Computed values

Formula  Space group  Case  Functional  Remark  V/N [A^3/atom]
LiAgTa2Se6  R3  -  PBEsol  -  21.8
PtTi2Si2  No. 12  -  PBEsol  -  14.7
CuYSe2  No. 166  -  MACE-MPA-0 (machine-learned potential)  -  30.0
Ga2Al2Y  No. 139  -  r2SCAN  doubtful: it relaxed to a cell whose proportions differ from the given one's by over 8%  19.9
Mg6SO3Se2  No. 1  biaxially strained by +2% in the (100) plane  r²SCAN+rVV10  -  17.6
Hf2RhAu3  P4mm  -0.5% uniaxial strain along [110]  SevenNet-0 (machine-learned potential)  -  18.1
Hf3Ni2Ga  P4/mmm  -  BEEF-vdW  -  16.9
LiNbRhTl  F-43m  -  PBEsol  -  15.7
Sn3S5Se  No. 157  biaxially strained by +0.75% in the (0001) plane  rVV10  -  24.4
InHg2AgS4  No. 8  -  PET-OMat-S (machine-learned potential)  -  26.2
FeN4  P-1  -2% biaxial strain in the (001) plane  r2SCAN  -  7.2
ZnGa2Se4  P-42m  -  LDA  -  22.8
Al3ScInN5  No. 160  -  LDA  -  11.9
RuMnCo2Sc2Ge4  No. 21  -  LDA  not the ground state; doubtful  14.9
InPd2Au  No. 139  -  mBEEF  -  16.4
Ba2ZnCd  Fm-3m  -  PBEsol+SOC  -  33.8
TaAgCu4  F-43m  -  HSE06  -  13.4
SnCdAsSb  No. 160  -  PET-OMat-S (machine-learned potential)  -  33.0
Zn2CdMg2Se5  No. 160  -  PBEsol  -  25.0
BiAlZnTe  No. 160  -  PBEsol  -  30.0
Sn2ScMg  No. 123  -  LDA  -  21.4
Mo4HfSc  No. 216  at 10 gigapascals  r2SCAN  -  17.1
Bi2Zn2RbCs  No. 164  -  r2SCAN  -  37.8
Cd3MgS2Se2  No. 42  -  r²SCAN+D4  -  26.1